Computed values

WC run on ZrB2, film with its surfaces parallel to the (11-20) planes, thickness of about 8 Å, with substitution of the outermost Zr by Sc finished: work function = 3.49 eV
DFT-PBE run on TiCrC2 [R-3m], (10-10) facet, 3.4-Å-thick slab (remark: doubtful) finished: work function = 3.99 eV
DFT-PBE run on NiCu [P-6m2], (11-20) facet, 6.2-Å-thick slab finished: work function = 4.46 eV
DFT-PBE run on IrO2 [P42/mnm], (001) facet, 8.0-Å-thick slab finished: work function = 5.07 eV
DFT-PBEsol run on Sb2Te3 [Immm], (100) facet, 8.6-Å-thick slab (remark: doubtful: the cells may differ in a second way, such as a distortion that only some of them made, so their differences needn't come from the stated change) finished: work function = 4.44 eV [observed: Sb2Te3 (R-3m): work function 4.45 eV (bulk material value)]
DFT-PBEsol run on PdPtS2 [P2/m], (100) surface, 21.4 Å film finished: work function = 5.45 eV
RPBE run on Rh, film with its surfaces parallel to the (111) planes, approximately 11 Å thick finished: work function = 5.00 eV
DFT-PBE run on Co [Fm-3m], (001) surface, 14.1 Å film finished: work function = 4.63 eV [observed: Co (fcc, Fm-3m): work function 5 eV]
DFT-PBE run on TaP [I41md], (110) facet, 4.7-Å-thick slab finished: work function = 4.58 eV
DFT (LDA) run on rutile-type MoO2, (001) facet, 6.7-Å-thick slab finished: work function = 4.23 eV [observed: MoO2 (P21/c): work function 5.9 eV (photoemission spectroscopy)]
DFT-PBEsol run on NiB, film with its surfaces parallel to the (001) planes, approximately 9 Å thick finished: work function = 5.32 eV
DFT (LDA) run on MnZnS2, (110) film, about 7 Å thick ({100} on the underlying cubic axes), with Mg for the outermost Mn (remark: doubtful) finished: work function = 4.30 eV